DFT results

compound & system & method & remark & mean bond length ⟨r⟩ of the stretching bonds [Å] \\
\hline
AlN(10-10), with one NH2 on each top Al and one H on each top N & band of the Al-N stretch of NH bonded to Al and Hf (one mode per cell) at the reacting site after the step N-H* + Hf(NMe2)4 → N-Hf(NMe2)3* + HNMe2, 0.9 nm² cell & DFT-PBEsol & the product may have lower forms & 1.825 \\